Calculated properties

BaTiTe3 (C2221) / r²SCAN+rVV10 / barium 5p occupation number per atom: 6.0 / band center ε_5p − EF of occupied Ba states: -14.10 eV / titanium 3d occupation number per atom: 2.8 / band center ε_3d − EF of occupied Ti states: -2.29 eV / tellurium 5s occupation number per atom: 1.8 / band center ε_5s − EF of occupied Te states: -10.99 eV
ordered Cs0.5Na0.5Ge (P2_1/c) / DFT-r2SCAN / cesium 5p occupation number per atom: 5.9 / Cs 5p-band center vs. VBM (occupied states): -9.78 eV / germanium 4s occupation number per atom: 1.6 / Ge 4s-band center vs. VBM (occupied states): -6.98 eV / germanium 4p occupation number per atom: 3.0 / Ge 4p-band center vs. VBM (occupied states): -1.60 eV